Calculated properties

Within r2SCAN, an O atom (bonded to 2 In and 1 Ga; 2.61 Å from the defect) at interstitial H (charge -1; as a hydroxyl; nearest metals In at 2.5 Å, Ga at 2.5 Å, Ga at 2.6 Å, Zn at 2.6 Å and In at 3.1 Å) in amorphous InGaZnO4 of low density (5.53 g/cm³) (remark: not checked against measurements; a learned potential made the glass; metals trap two of the electrons, and in HSE06 such forms are almost never as stable as charge +1; includes a lasting rearrangement of the glass; without the cell's charged background, about 0.2 eV higher per unit of positive charge; with the core hole its sign may differ) is found to have an initial-state chemical shift of the O 1s binding energy from its mean in the defect-free film of -0.24 eV and an O 1s binding energy shift in the initial-state approximation, relative to the same atom without the defect of -0.34 eV.